First-principles data

formula  system  functional  remark  d_min(O_ads···Cl_surf), nonbonded [Å]  largest O-O bond length change, adsorbed minus free molecule [Å]
O3 adsorbed on α-cristobalite SiO2(101) with 4.9 Cl per nm²  coverage 0.61 per nm², intact  r²SCAN+rVV10  at best metastable, as a reacted form is lower in r2SCAN+rVV10  3.14  0.006